reconstructed clean monoclinic HfO2(001) in which each replaced O then gave way to 2 Cl, at 2.8 per nm², recoil ejection of HfCl from the surface, outward-normal kick to the whole HfCl group, 3 Hf-O and 1 Hf-Cl bonds to the surface, Hf 2.27 Å below the highest atom, 1.06 nm² cell, 0 K
functional: r2SCAN molecular dynamics
remark: not checked against measurements
estimated outward kinetic energy of the ejected HfCl2O after a recoil of 12.52 eV: 0.97 eV
estimated outward kinetic energy of the ejected HfCl2O after a recoil of 15.64 eV: 3.50 eV
estimated outward kinetic energy of the ejected HfCl2O after a recoil of 26.07 eV: 11.20 eV